Simulation summary

Q: What does RPBE at r2SCAN's lattice give for V_O–N_O in sinoite (Si2N2O) (charge -1, Cs symmetry, local vibrational mode: the 2nd highest of 2, in a phonon gap) (remark: its lab check passed, but had no case like this; the structure may be metastable in r2SCAN; may lie within the host's longitudinal optical band)?
A: The vibrational frequency in the harmonic approximation is 787 cm-1.

Q: What does PBEsol give for the band of the Al-N stretch of N bonded to Al and two C (mixed with the motion of the slab's own bonds; one mode per cell) at the reacting site after the step SiMe3(NMe2) → SiMe3* + NMe2* on clean α-Al2O3(0001) surface (lateral cell size 1.4 nm²) (remark: such values missed their lab check in r2SCAN+rVV10; the product may have lower forms)?
A: The vibrational frequency in the harmonic approximation is 647 cm-1.

Q: What does r2SCAN+rVV10 give for the band of the O-H stretch of hydrogen-bonded OH bonded to two Hf (the higher in wavenumber of 2 such; one mode per cell) at the reacting site after the step O-H* + WF6 → O-WF5* + HF on hydroxylated monoclinic HfO2(-111) with terminal and bridging OH densities of 2.3 and 2.3 nm⁻² respectively (lateral cell size 1.3 nm²) (remark: such values missed their lab check in r2SCAN+rVV10; the product may have lower forms)?
A: The vibrational frequency in the harmonic approximation is 3569 cm-1 and the harmonic wavenumber after deuteration (H → D) is 2600 cm-1.

Q: What does ωB97X-D3(BJ) give for gaseous CoOBr (name: bromooxocobalt)?
A: The ω_1 (harmonic, 4 modes in ascending order) is 88 cm-1, the ω_2 (harmonic, 4 modes in ascending order) is 91 cm-1, the ω_3 (harmonic, 4 modes in ascending order) is 308 cm-1 and the ω_4 (harmonic, 4 modes in ascending order) is 885 cm-1.

Q: What does rev-vdW-DF2 give for the band of the wag of SiH2 bonded to Cl and Si (one mode per cell) at the reacting site after the step SiH2Cl2(g) → SiH2Cl* + Cl* (at the two atoms of one dimer (bare Si and bare Si)) on Si(001)-2×1 with all other surface sites capped by H (lateral cell size 2.4 nm²) (remark: the product may have lower forms)?
A: The vibrational frequency in the harmonic approximation is 770 cm-1.

Task: estimate the HSE06 at r2SCAN's lattice result for interstitial O in 4H-SiC in P63mc (4H polytype, charge 0, Cs symmetry, local vibrational mode: the only one, an asymmetric C-O-Si stretch).
Answer: vibrational frequency in the harmonic approximation 1309 cm-1

Q: What does rev-vdW-DF2 give for the band of the symmetric N-H stretch of weakly hydrogen-bonded NH2 bonded to Si (one mode per cell) on amorphous Si3N4 at surface coverages of 4.3 nm⁻² for NH2 and 4.3 nm⁻² for NH (lateral cell size 1.2 nm²) (remark: such values missed their lab check in r2SCAN+rVV10; one small patch, and a learned potential made the glass)?
A: The vibrational frequency in the harmonic approximation is 3334 cm-1.

Q: What does rev-vdW-DF2 give for the band of the wag of NH2 bonded to Al and N (one mode per cell) at the reacting site after the step N2H4(g) → N2H3* + H* (at two bonded surface atoms (bare Al and bare N)) on clean AlN(10-10) (1.2 nm² cell) (remark: the product may have lower forms)?
A: The vibrational frequency in the harmonic approximation is 1163 cm-1.